[LAK on r2SCAN geometries] amorphous Ga2O3, Ga atom (neighbours O at 1.84, 1.84, 1.92, 1.94 and 2.10 Å; nearest metal Ga at 2.91 Å; 4.92 Å from the defect) at an O vacancy holding one H (charge 0; as H on metal; the missing O was bonded to 3 Ga; nearest metals Ga at 1.9 Å, Ga at 2.1 Å, Ga at 2.3 Å, Ga at 3.1 Å and Ga at 3.1 Å) (remark: not checked against measurements; a learned potential made the glass; the isotropic part lacks core polarization; this form is never the stable one in HSE06): ⁶⁹Ga isotropic hyperfine coupling constant = 156 MHz, principal ⁶⁹Ga hyperfine coupling constant of smallest magnitude = 150 MHz, ⁶⁹Ga hyperfine tensor eigenvalue of second-largest magnitude = 151 MHz, principal value of A(⁶⁹Ga) with the largest magnitude = 166 MHz
[r2SCAN] non-crystalline In-Ga oxide of metal composition In:Ga = 1:1, Ga atom (neighbours O at 1.85, 1.86 and 1.86 Å; nearest metal Ga at 3.05 Å; 1.95 Å from the defect) with the most spin in its sphere at an O vacancy holding one H (charge 0; as H on metal; the missing O was bonded to 2 In and 1 Ga; nearest metals Ga at 2.0 Å, In at 2.0 Å, In at 2.1 Å, In at 3.7 Å and Ga at 3.7 Å) (remark: not checked against measurements; a learned potential made the glass; it may ionize in a larger cell; this method's Ga and In couplings were 30 to 70% too small in two measured radicals; the isotropic part lacks core polarization; this form is never the stable one in HSE06): ⁶⁹Ga isotropic hyperfine coupling constant = 2761 MHz, principal ⁶⁹Ga hyperfine coupling constant of smallest magnitude = 2698 MHz, ⁶⁹Ga hyperfine tensor eigenvalue of second-largest magnitude = 2700 MHz, principal value of A(⁶⁹Ga) with the largest magnitude = 2886 MHz
[r2SCAN] amorphous In-Ga-Zn-O (In:Ga:Zn = 1:1:2), metal with the most spin at an O vacancy holding one H (charge 0; with one electron trapped on metals) (remark: not checked against measurements; a learned potential made the glass; this method's Ga and In couplings were 30 to 70% too small in two measured radicals; the isotropic part lacks core polarization; such forms are almost never the stable ones; some sites may ionize in a larger cell; most sites have a separate and much higher structure than the next lower charge's): mean isotropic ⁶⁹Ga hyperfine coupling constant over 7 sites where that is Ga = 1829 MHz, min. A_iso(⁶⁹Ga) of 7 sites where that is Ga = 811 MHz, maximum ⁶⁹Ga A_iso over 7 sites where that is Ga = 3445 MHz, ⁶⁹Ga isotropic hyperfine constant a_iso, 1σ over 7 sites where that metal is Ga = 1132 MHz
[r2SCAN] non-crystalline In-Ga oxide of metal composition In:Ga = 1:2, Ga atom (neighbours O at 1.81, 1.88 and 2.11 Å; H at 1.63 Å; nearest metal Ga at 2.63 Å; 1.62 Å from the defect) at an O vacancy holding one H (charge 0; as H on metal; the missing O was bonded to 3 Ga; nearest metals Ga at 1.6 Å, Ga at 1.9 Å, Ga at 2.3 Å, In at 3.3 Å and In at 3.7 Å) (remark: not checked against measurements; a learned potential made the glass; it may ionize in a larger cell; this method's Ga and In couplings were 30 to 70% too small in two measured radicals; the isotropic part lacks core polarization; this form is never the stable one in HSE06): ⁶⁹Ga isotropic hyperfine coupling constant = 237 MHz, principal ⁶⁹Ga hyperfine coupling constant of smallest magnitude = 202 MHz, ⁶⁹Ga hyperfine tensor eigenvalue of second-largest magnitude = 206 MHz, principal value of A(⁶⁹Ga) with the largest magnitude = 303 MHz